First-principles data

- Mo((CH$_3$)$_3$CN)2(N(CH$_3$)$_2$)2/H$_2$O$_2$ thermal ALD process for Mo on Mo(110), doses: 10 Pa for 2 s then 100 Pa for 10 s, with 5 s purges: a mean-field microkinetic model on r2SCAN+rVV10//rev-vdW-DF2 (worse than guessing on published processes) (remark: this model missed its lab check; the model has no sink for the precursor's carbon, so any that stays limits growth; saturation is unsure, as dense layers rebuild the surface; no growth of Mo, with solid MoO2 favoured; that may be false, as this functional puts deposition too far uphill) net areal density of Mo atoms added per cycle at 100 °C 0.00 atoms/nm², net areal density of Mo atoms added per cycle at 200 °C 0.00 atoms/nm², net areal density of Mo atoms added per cycle at 300 °C 0.00 atoms/nm², net areal density of Mo atoms added per cycle at 400 °C 0.00 atoms/nm²